Q: What does ωB97X-D3(BJ) give for gaseous AsMe2(NHtBu)⁺ (doublet, cation of: (tert-butylamino)dimethylarsine)?
A: The Hirshfeld charge on the As atom is 0.47 e, the least positive Hirshfeld charge on one methyl ligand is 0.11 e, the most positive Hirshfeld charge on one methyl ligand is 0.12 e, the Hirshfeld charge on the tert-butylamido ligand is 0.30 e, the Hirshfeld spin population on the As atom is 0.44 and the lowest Hirshfeld spin population on one methyl ligand is 0.06.